Simulation summary

Task: estimate the HSE result for LuAl (#221).
Answer: near-Fermi-level density of states (DOS, window half-width ≈ 0.2 eV) 0.332 states/eV per atom and mean carrier speed at the Fermi energy 8.518 10⁵ m/s

Task: estimate the mBEEF result for MgYAu₂Zn₂ (#164).
Answer: near-Fermi-level density of states (DOS, window half-width ≈ 0.2 eV) 0.404 states/eV per atom

Task: estimate the optB86b-vdW result for Ti3C2N (P-3m1) (on the lattice of Zr3C2N).
Answer: near-Fermi-level density of states (DOS, window half-width ≈ 0.2 eV) 0.323 states/eV per atom

Q: What does r2SCAN+SOC give for VAl2W3 (P4/mmm)?
A: The near-Fermi-level density of states (DOS, window half-width ≈ 0.2 eV) is 0.672 states/eV per atom.

Task: estimate the HSE03 result for BaHfAu₂Ga₂ (#187).
Answer: near-Fermi-level density of states (DOS, window half-width ≈ 0.2 eV) 0.415 states/eV per atom

Q: What does LDA give for In₂Ga₂NSb₃ (#156) (+3.6% shear strain between [11-20] and [0001])?
A: The near-Fermi-level density of states (DOS, window half-width ≈ 0.2 eV) is 0.189 states/eV per atom, the energy relative to the unstrained structure is 2.354 meV per atom and the stress in shear is 0.814 GPa.

Task: estimate the r²SCAN result for NiCuAl (#74) (on the lattice of TiCuAl).
Answer: near-Fermi-level density of states (DOS, window half-width ≈ 0.2 eV) 0.506 states/eV per atom

Task: estimate the HSE result for SrHfIr₂Al (#119).
Answer: near-Fermi-level density of states (DOS, window half-width ≈ 0.2 eV) 0.421 states/eV per atom

Q: What does HISS give for ZrSnS₂Te₂ (#156) (+0.75% uniaxial strain along [11-20])?
A: The near-Fermi-level density of states (DOS, window half-width ≈ 0.2 eV) is 0.145 states/eV per atom.

Q: What does HSE12 give for HfNi₆Ge (#187)?
A: The near-Fermi-level density of states (DOS, window half-width ≈ 0.2 eV) is 0.249 states/eV per atom.

Task: estimate the AM05 result for ScNbCo₄ (#216) (+2% biaxial strain in the (110) plane, other dimensions held).
Answer: near-Fermi-level density of states (DOS, window half-width ≈ 0.2 eV) 1.364 states/eV per atom

Q: What does HSE give for Ba (#229)?
A: The near-Fermi-level density of states (DOS, window half-width ≈ 0.2 eV) is 1.098 states/eV per atom and the mean carrier speed at the Fermi energy is 4.171 10⁵ m/s.

Q: What does HSE give for BaIr (R-3m)?
A: The near-Fermi-level density of states (DOS, window half-width ≈ 0.2 eV) is 0.571 states/eV per atom and the highest spin moment of any atom is 0.629 Bohr magnetons.

Task: estimate the HSE result for TaAlW6 (P4/mmm) (remark: doubtful).
Answer: near-Fermi-level density of states (DOS, window half-width ≈ 0.2 eV) 0.565 states/eV per atom

Q: What does HSE give for In₂Ga₃As₄Bi (#119)?
A: The near-Fermi-level density of states (DOS, window half-width ≈ 0.2 eV) is 0.051 states/eV per atom.

Q: What does r²SCAN give for Ta₅Ru (#65) (+4.5% uniaxial strain along [100])?
A: The near-Fermi-level density of states (DOS, window half-width ≈ 0.2 eV) is 0.722 states/eV per atom, the energy relative to the unstrained structure is 22.35 meV per atom and the σ (uniaxial, tension positive) is 9.562 GPa.

Task: estimate the r²SCAN result for ScCoZn (#74).
Answer: near-Fermi-level density of states (DOS, window half-width ≈ 0.2 eV) 0.638 states/eV per atom, GH 61.18 GPa, E_VRH 158.5 GPa, Poisson's ratio (Voigt–Reuss–Hill average) 0.295, longitudinal acoustic velocity (polycrystalline average) 5.721 km/s and speed of sound (shear waves, polycrystal) 3.083 km/s

Q: What does GGA-PBEsol give for Zr₂Nb₂CoIrSi₄ (#21)?
A: The near-Fermi-level density of states (DOS, window half-width ≈ 0.2 eV) is 0.885 states/eV per atom, the spin polarization around the Fermi energy is -9.63 %, the GH is 46.08 GPa, the E_VRH is 127.2 GPa, the highest spin moment of any atom is 0.749 Bohr magnetons and the Poisson's ratio (Voigt–Reuss–Hill average) is 0.380.

Q: What does WC give for MnFeCoSn (Pmmm)?
A: The near-Fermi-level density of states (DOS, window half-width ≈ 0.2 eV) is 1.024 states/eV per atom, the mean carrier speed at the Fermi energy is 1.793 10⁵ m/s, the spin polarization around the Fermi energy is -46.17 % and the highest spin moment of any atom is 2.823 Bohr magnetons.

Task: estimate the r²SCAN result for Ni₃Ge (#139).
Answer: near-Fermi-level density of states (DOS, window half-width ≈ 0.2 eV) 0.637 states/eV per atom, mean carrier speed at the Fermi energy 3.805 10⁵ m/s, direction-averaged ωp 5.314 eV, ab-plane unscreened plasma frequency 4.527 eV, ħω_p,c 6.612 eV and directionally averaged resistivity–mean free path product 8.586 10⁻¹⁶ Ω m²

Task: estimate the LDA+SOC result for Si₂CGe (#186) (-1.5% biaxial strain in the (0001) plane).
Answer: near-Fermi-level density of states (DOS, window half-width ≈ 0.2 eV) 0.208 states/eV per atom

Q: What does vdW-DF-cx give for VZrCN (R-3m) (on the lattice of VTiCN)?
A: The near-Fermi-level density of states (DOS, window half-width ≈ 0.2 eV) is 0.384 states/eV per atom.

Task: estimate the OFR2 result for Cu2SiSe3 (Imm2) (on the lattice of Cu2SiS3).
Answer: near-Fermi-level density of states (DOS, window half-width ≈ 0.2 eV) 0.047 states/eV per atom

Task: estimate the LDA result for CoB (Cmcm) (+3.38% shear strain between [010] and [100]).
Answer: near-Fermi-level density of states (DOS, window half-width ≈ 0.2 eV) 0.353 states/eV per atom and mean carrier speed at the Fermi energy 3.203 10⁵ m/s

Q: What does GGA-PBEsol give for TaVGe (P4/nmm)?
A: The near-Fermi-level density of states (DOS, window half-width ≈ 0.2 eV) is 0.580 states/eV per atom, the direction-averaged ωp is 3.988 eV, the ab-plane unscreened plasma frequency is 4.022 eV, the ħω_p,c is 3.919 eV, the directionally averaged resistivity–mean free path product is 13.24 10⁻¹⁶ Ω m² and the ρλ figure of merit for basal-plane transport is 12.98 10⁻¹⁶ Ω m².

Q: What does MS-PBEl give for Heusler ScCu₂In (+2% biaxial strain in the (001) plane)?
A: The near-Fermi-level density of states (DOS, window half-width ≈ 0.2 eV) is 0.363 states/eV per atom, the mean carrier speed at the Fermi energy is 6.187 10⁵ m/s, the energy relative to the unstrained structure is 4.191 meV per atom and the half-trace of the in-plane stress tensor (compression negative) is 2.534 GPa.

Q: What does LDA give for Ta₄W₃ (#191)?
A: The near-Fermi-level density of states (DOS, window half-width ≈ 0.2 eV) is 0.812 states/eV per atom.

Task: estimate the WC result for BaLuIn₂ (#123).
Answer: near-Fermi-level density of states (DOS, window half-width ≈ 0.2 eV) 0.720 states/eV per atom and mean carrier speed at the Fermi energy 4.548 10⁵ m/s

Task: estimate the r2SCAN+D3(BJ) result for HfZrSe₂Te₂ (#8) (-3% biaxial strain in the (100) plane).
Answer: near-Fermi-level density of states (DOS, window half-width ≈ 0.2 eV) 0.201 states/eV per atom, energy relative to the unstrained structure 17.34 meV per atom and half-trace of the in-plane stress tensor (compression negative) -3.459 GPa

Task: estimate the MS-B86bl result for LuYRu₂Si₂ (#99).
Answer: near-Fermi-level density of states (DOS, window half-width ≈ 0.2 eV) 0.566 states/eV per atom

Task: estimate the optB88-vdW result for TiAu₄ (#87).
Answer: near-Fermi-level density of states (DOS, window half-width ≈ 0.2 eV) 0.756 states/eV per atom

Task: estimate the HSE result for Ti₃TaSi₂ (#65).
Answer: near-Fermi-level density of states (DOS, window half-width ≈ 0.2 eV) 0.572 states/eV per atom